Computed values

optB86b-vdW predicts that YIn4 (space group P21/m) has a DOS within ~0.2 eV of EF of 0.420 states/eV per atom.

DFT (r2SCAN) gives LiAgNaTaTe4 (space group P222) (remark: doubtful) an electron band mass of 1.00 m_e.